monoclinic HfO2 (P21/c), Ca on Hf's site next to interstitial Cu, charge +1, atom: O with 1 Cu at 1.82 Å, 2 Hf at 2.11 to 2.19 Å and 1 Ca at 2.32 Å, 1.8 Å from the defect by r2SCAN -> ground-state Bader charge of O -1.15 e, change in O Bader charge relative to the perfect crystal 0.15 e
alpha-quartz silica, K_i-Sn_Si associate, charge +1, atom: O with 1 Si at 1.62 Å, 1 Sn at 1.94 Å and 1 K at 2.85 Å, 1.9 Å from the defect by r2SCAN -> ground-state Bader charge of O -1.45 e, change in O Bader charge relative to the perfect crystal 0.17 e
hexagonal lanthanum oxide, O_i-Si_La associate, q = -1, 4-fold coordinated O site, host O–La bond lengths 2.37–2.45 Å by r2SCAN -> net Bader charge of one oxygen atom located 1.6 Å from the centre of the defect -1.56 e, 2-atom average of the O net atomic charge (Bader) at 1.7 Å from the defect center -1.56 e, net Bader charge of one oxygen atom located 2.4 Å from the centre of the defect -1.35 e, net Bader charge of one oxygen atom located 2.6 Å from the centre of the defect -1.53 e, 2-atom average of the La net atomic charge (Bader) at 3.0 Å from the defect center 2.08 e, net Bader charge of one lanthanum atom located 3.1 Å from the centre of the defect 2.08 e
OH-terminated m-ZrO2(-111) (4.5 bridging OH nm⁻²), surface O atom (bonded to H and Zr, and to Hf of the adsorbate; 0.5 Å above the adsorbate-free surface's top heavy atom) beside intact adsorbed HfF4, at a coverage of 0.75/nm² by r²SCAN on r²SCAN+rVV10 geometries (remark: a bond of the surface opens) -> Bader charge on O in the ground state -1.32 e, q_Bader(O) with the core hole (hole charge included) -0.80 e